Simulation summary

[HSEsol] K7Ba8CuNb8S32 (P1, No. 1): net magnetic moment = 0.00 μB/atom
[DFT (r2SCAN)] Ag7Ga6Te13 (silver gallium telluride) (C2, No. 5): net magnetic moment = 0.00 μB/atom
[DFT (r2SCAN)] MgZnHf2N4 (magnesium zinc hafnium nitride) (R3m, No. 160): net magnetic moment = 0.00 μB/atom
[DFT (r2SCAN)] Ga8Al7PbAs16 (gallium aluminum lead arsenide) (Fmm2, No. 42): net magnetic moment = 0.00 μB/atom
[DFT (r2SCAN)] intermetallic KAu4In2 (I4/mmm, No. 139): net magnetic moment = 0.00 μB/atom
[DFT-PBEsol] Cs2RuRh3Sb4 (cesium ruthenium rhodium antimonide) (C222, No. 21): net magnetic moment = 0.00 μB/atom
[r2SCAN+rVV10] Na5WSbSe8 (Pnc2, No. 30): net magnetic moment = 0.00 μB/atom
[r2SCAN+rVV10] NaOH (P21/m, No. 11): net magnetic moment = 0.00 μB/atom
[DFT (LDA)] PdCu5Sb3 (palladium copper antimonide) (Pmmn, No. 59): net magnetic moment = 0.00 μB/atom
[r2SCANh] orthorhombic Ca2Sn: net magnetic moment = 0.00 μB/atom
[DFT (r2SCAN)] RbLi2TaSi4O12 (C2): net magnetic moment = 0.00 μB/atom
[r2SCAN+rVV10] Ca4Mg2RuO4 (calcium magnesium ruthenium oxide) (I4/mmm, No. 139) (remark: the magnetic order is undecided): net magnetic moment = 0.01 μB/atom
[r2SCAN+rVV10] Li2Mg3BeIn2Te8 (P-4, No. 81): net magnetic moment = 0.00 μB/atom
[DFT (r2SCAN)] intermetallic ZrZnPb (P63/mmc, No. 194): net magnetic moment = 0.00 μB/atom
[DFT (r2SCAN)] intermetallic TaPtAl (P63/mmc, No. 194): net magnetic moment = 0.00 μB/atom
[DFT (r2SCAN)] NaNbN2 (sodium niobium nitride) (C2/c, No. 15): net magnetic moment = 0.00 μB/atom